First-principles data

low-cristobalite SiO2 (101) facet terminated by single silanols at 4.9/nm², C atom (in C3H11HfO3Si; bonded to 3 H and Si; one of 3 alike) of the adsorbed product of the step Hf-O-H* + SiMe3(NMe2) → Hf-O-SiMe3* + HNMe2 (earlier: HfCl4 binds at O-H and loses Cl as HCl, then H2O replaces the grafted group's Cl with OH, releasing HCl (three times)), adsorption density 0.61 nm⁻² by PBEsol ΔSCF on r2SCAN+rVV10 geometries (remark: not checked against measurements; the product may have lower forms) -> C 1s core-level shift relative to C bonded to 3 H and one Si in gas-phase SiMe3(NMe2) -0.05 eV